Calculated properties

Within DFT (PBEsol), TaNbP2(010) surface in Pc (14.1 Å film) is found to have a surface energy of 2.62 J/m2.
Within DFT (PBEsol), Ga4AlN2As3 in R3m is found to have a formation energy of -0.20 eV/atom.
Within DFT (LDA), a neutral missing Bi atom in Ti4CuBi2 in C2/c (28-atom cell) is found to have a density of states within about 0.4 eV of the Fermi level of 1.391 states/eV per atom.
A neutral Li interstitial in AgAlSiTe4 in I-4 (35-atom cell, from the pure elements) was studied in vdW-DF3-opt1 (remark: doubtful: it includes the strain energy of another functional's geometry), where its formation energy equals -0.33 eV.